Within GGA-PBEsol, hexagonal SrPdP (space group P63/mmc) is found to have a softest optical mode frequency at q = 0 (negative if unstable) of 74.49 cm-1.

orthorhombic VMoIr10 (space group Imm2) was studied in SCAN+rVV10 (remark: doubtful: it includes the strain energy of another functional's geometry), where its formation energy equals -0.26 eV/atom.

Within r²SCAN, orthorhombic Fr3RbCu3Ag (space group Fmmm) is found to have a formation energy of 0.48 eV/atom.

In replacing Pd (In_Pd) (next to 8 Pd and 3 Te) in triclinic Pd8GaTe2 (space group P-1) (1 of 24 replaced) was studied in GGA-PBEsol, where its ΔE_sub equals -0.13 eV.

rhombohedral MgMoF6 (space group R-3) was studied in GGA-PBEsol, where its unit-cell parameter a equals 5.551 angstrom and its unit-cell parameter c equals 13.62 angstrom.

Within HSE06, a slab cut parallel to the (100) plane of BaAgSb (roughly 7 angstroms thick, using the ordered phase's crystallographic axes, outermost silver atoms replaced by copper) is found to have a net magnetization of 0.05 Bohr magnetons per atom.

Within PBEsol+D3(BJ), a (010)-oriented surface of monoclinic SrZn2Sn2 (space group P21/m) (t_film = 9.0 Å) is found to have a vacuum work function of 3.83 eV.

A (11-20)-oriented surface of hexagonal WMo3Ru4 (space group P-6m2) (t_film = 6.9 Å) was studied in r²SCAN+SOC (remark: doubtful), where its DOS within ~0.2 eV of EF equals 1.105 states/eV per atom.

Within HSE12s, TiNi4Cu3 (space group Fmmm) is found to have a DOS within ~0.4 eV of EF of 0.370 states/eV per atom.

Within HSE06, the neutral Xe interstitial (Xe_i) in trigonal RaMnTeO6 (space group P312) (27-atom cell, chemical potentials of the pure elements) (remark: doubtful: it includes the strain energy of another functional's geometry) is found to have a formation energy of 4.86 eV.

rhombohedral CdOsF6 (space group R-3) was studied in r²SCAN+rVV10 (remark: doubtful: differences from other cells or methods may come from unequal k-meshes, smearings or other settings), where its maximum local spin moment equals 1.203 μ_B.

Within GGA-PBEsol, a (11-20)-oriented surface of rhombohedral FrLuSe2 (space group R-3m) (t_film = 6.2 Å) is found to have an E_vac − E_VBM of 3.82 eV.

A neutral I interstitial (I_i) in monoclinic I (space group P2/c) (32-atom simulation cell) was studied in HISS, where its calculated largest Eg near the Fermi energy equals 0.657 eV and its maximum local spin moment equals 0.284 μ_B. Experimentally, undoped I (phase not stated) has a band gap of 1.3 eV (approximate).

The (010) surface of Rb2PdPtO4 (space group Amm2) (4.9 Å film) was studied in HSE06, where its vacuum work function equals 3.30 eV.

A 2D sheet of monoclinic HfPtS3Se (space group Pm) (2 monolayers) was studied in HSE06+D3, where its average nearest-neighbor distance ⟨dNN⟩ equals 2.424 angstrom, its height difference Δz between the highest and lowest atoms equals 9.089 angstrom and its mean interlayer distance equals 6.067 angstrom.

Within SOGGA, Ta substituting for Nb in Nb2Mn3Ge (space group R-3m) (25% Ta) is found to have a DOS within ~0.4 eV of EF of 1.024 states/eV per atom, a spin polarization near EF of 44.11 %, a total spin magnetic moment of the cell of 5.636 μ_B and a maximum local spin moment of 1.076 μ_B.